Computed values

Crystal  Case  Method  Remark  Result
isolated ZnO(101̄0) slab of 6 cation planes built from the P6_3mc wurtzite phase  2×1 cell, bare, doped with 1 Ca for Zn per 34 Å² cell, dopants in the middle layers  r2SCAN+rVV10  not checked against measurements  mean effective co-ordination number of calcium 4.0; average nearest-neighbor bond length of Ca 2.199 Å; avg. Ca partial charge (Bader) 1.54 e; average change in bond vectors far from the dopants 0.03 Å
the aqueous cleavage of the Ti-N bond of TiF3-NHTi(OH)3 (a cluster model of the oxidised surface of a nitride of Ti) by water  3 further explicit waters, in pure water, hydrolysis  ωB97M-V/SMD//B3LYP-D4  this method missed its lab check; the change with temperature is unreliable; the metal has fewer neighbors than in many solids, so may react far more easily than its film; the metal may hold too few waters; ωB97M-V's barriers on metals are below measured ones; forms with a further bridge, which can be much lower, were left out  Gibbs free energy barrier at 80 °C (largest rise from the reactants or any preceding minimum) 29.9 kJ mol⁻¹; log10 of the pseudo-first-order Eyring rate constant per bond in s⁻¹ at 80 °C in pure water 8.4; Gibbs free energy barrier at 160 °C (largest rise from the reactants or any preceding minimum) 29.2 kJ mol⁻¹; log10 of the pseudo-first-order Eyring rate constant per bond in s⁻¹ at 160 °C in pure water 9.4